Calculated properties

Within DFT-r2SCAN, a vanadium-on-Mo substitution in CrMoF6 in R-3, rhombohedral (1 out of 4) is found to have a net magnetic moment of the simulation cell (spin only) of 23 Bohr magnetons and a largest on-site spin moment of 2.632 Bohr magnetons.
A Co-on-In substitution (Co_In) in AgInSe2 in R-3m, rhombohedral (1 out of 7) was studied in DFT-r2SCAN, where its substitutional energy equals 1.32 eV.
the Ta2AgAl3(10-10) surface in P63/mmc, hexagonal (thickness t = 4.5 Å) was studied in EAM (force field), where its E_surf equals 1.19 J m⁻².
Within vdW-DF, an Al-on-Hg substitution (Al_Hg) (site 2 of 4) in Hg8STe7 in Fmm2, orthorhombic (1 out of 16) (remark: doubtful: it includes the strain energy of another functional's geometry) is found to have a substitutional energy of -0.81 eV.
A Co-on-Al substitution (Co_Al) in InAlTe3 in R3m, rhombohedral (1 out of 7) was studied in rVV10 (remark: doubtful: the result may have an error that comes from the set-up or the analysis), where its density of states N(E) averaged over approximately EF ± 0.4 eV equals 0.193 states/eV per atom.
A neutral Si vacancy (V_Si) (next to 4 Si, 2 Ti and 2 Zr) in ZrTiCu2Si4 in P4mm, tetragonal (32 atoms per supercell) was studied in DFT-r2SCAN, where its average displacement of first-nearest-neighbor atoms away from the defect site equals 0.027 Å and its maximum host-atom displacement equals 0.070 Å.
Within DFT-r2SCAN, Ba4ZnAl in P4/mmm is found to have a density of states N(E) averaged over approximately EF ± 0.4 eV of 0.886 states/eV per atom.
A neutral Te vacancy (next to 1 Cd and 3 Mg) in Mg2Cd3Se3Te2 in Cm (30-atom cell) was studied in DFT-HSE06, where its calculated widest gap in the density of states around EF equals 0.937 eV and its calculated HOMO-LUMO gap equals 0.937 eV.
Within PET-OMat-S (machine-learned potential), the Rb2PdH2(001) surface in I4/mmm, tetragonal (thickness t = 12.7 Å) is found to have an E_surf of 0.07 J m⁻².
Within HISS, the SrYSe2F(100) surface in P4/nmm, tetragonal (thickness t = 4.1 Å) is found to have a calculated lowest direct band-gap energy E_dir of 3.161 eV.
Within r2SCAN+SOC, a Cd-on-Nb substitution (Cd_Nb) in NbAu2 in P6/mmm, hexagonal (1 out of 9) is found to have a density of states N(E) averaged over approximately EF ± 0.4 eV of 0.387 states/eV per atom.
the Sc4Au2CuGa(11-20) surface in R-3m, rhombohedral (thickness t = 9.4 Å) was studied in HSE12s, where its density of states N(E) averaged over approximately EF ± 0.2 eV equals 0.487 states/eV per atom.
the Ba3Au(110) surface in Cmcm, orthorhombic (thickness t = 8.4 Å) was studied in DFT-r2SCAN, where its mean nearest-neighbor separation equals 3.252 Å, its separation of the film's two opposite outermost atomic planes equals 7.356 Å and its smallest interatomic separation equals 3.126 Å.
Within DFT-r2SCAN, Ba8Ca in I4/mmm, tetragonal is found to have a cell parameter a of 13.23 Å, a unit-cell parameter c of 6.573 Å, a calculated density of 3.286 g/cm3, a mean nearest-neighbor separation of 4.310 Å and a smallest interatomic separation of 4.291 Å.
A neutral S vacancy (Vac_S) (next to 2 Mo and 1 V) in a sheet of VMoNbS6 (27 atoms per supercell) was studied in DFT-r2SCAN, where its calculated widest gap in the density of states around EF equals 0.304 eV and its calculated HOMO-LUMO gap equals 0.000 eV.
Within PET-OMAD-S (machine-learned potential), Y4HfN5 in I4/m, tetragonal is found to have an isotropic shear modulus μ (Hill approximation) of 140.0 GPa, a polycrystalline Young's modulus (Hill) of 340.4 GPa, a single-crystal elastic constant C11 of 391.9 GPa, a single-crystal elastic constant C12 of 106.3 GPa, a single-crystal elastic constant C13 of 98.88 GPa and a single-crystal elastic constant C33 of 404.4 GPa.
A neutral B vacancy (V_B) in Sc2HfB6 in P6/mmm, hexagonal (27-atom supercell, elemental reference states) was studied in r2SCAN+SOC, where its defect formation energy equals 3.80 eV.
A (110) thin film of InP (thickness ~10 Å, Sb replacing the outermost P atoms) was studied in DFT (LDA), where its ionization energy equals 4.47 eV.
Within DFT-HSE06, BaCaScTaO6 in F-43m, cubic is found to have a calculated E_gap of 4.71 eV.
A neutral Mg vacancy (V_Mg) (site 1 of 3) in Mg3Cd3S4Te2 in Pm, monoclinic (24-atom supercell, elemental reference states) was studied in DFT-r2SCAN, where its defect formation energy equals 4.98 eV.
Within DFT-r2SCAN, CsKSiF2Br2Cl2 in F222 is found to have a mixing enthalpy with respect to Fmmm Cs2SiF2Br2Cl2 and Fmmm K2SiF2Br2Cl2 of 13.95 meV/atom.
Within DFT-HSE06, the Sr5Se4Te(001) surface in I4/m, tetragonal (thickness t = 6.3 Å) is found to have an E_surf of 0.32 J m⁻².
A neutral As vacancy (site 2 of 5) in InGaAl3As5 in Cm (30-atom cell) was studied in RS-DDH, where its calculated HOMO-LUMO gap equals 0.000 eV.
Within DFT-PBEsol, NbPtGe in Pnma, orthorhombic is found to have a formation enthalpy of -0.60 eV per atom.
The (10-11) surface of Au7Ag6 in R-3m (13.9 Å film) was studied in DFT-PBEsol (remark: doubtful: this method may have relaxed the cell to another structure than the given one), where its E_surf equals 0.90 J m⁻².
Within DFT (LDA), a 2D form of CuB2C8N8 is found to have a largest on-site spin moment of 0.649 Bohr magnetons.
Within HISS, the half-Heusler TiNiSb(110) surface (thickness t = 10.4 Å) is found to have a calculated E_gap of 0.00 eV.
Within SCAN, the neutral Cl self-interstitial (Cl_i) in NaMoCl6 in R-3, rhombohedral (32-atom supercell, elemental reference states) (remark: doubtful: it includes the strain energy of another functional's geometry) is found to have a defect formation energy of 0.67 eV.
Ge substituting for As in InB2P2As in P3m1 (1 in 4) was studied in DFT-HSE06, where its density of states N(E) averaged over approximately EF ± 0.4 eV equals 0.072 states/eV per atom.
Within DFT-PBEsol, a neutral interstitial N atom (N_i) in CrAl7 in Fm-3m, cubic (32 atoms per supercell) (remark: doubtful) is found to have a net magnetic moment of the simulation cell (spin only) of 10.93 Bohr magnetons.
the Sc3RhCo2(101) surface in P4/mmm, tetragonal (thickness t = 5.9 Å) was studied in DFT-r2SCAN, where its calculated E_gap equals 0.00 eV.
Within SCAN, a C-on-P substitution (C_P) (9-fold site) in TiIrP in P31m, trigonal (1 out of 9) (remark: doubtful: it includes the strain energy of another functional's geometry) is found to have a substitutional energy of 2.61 eV.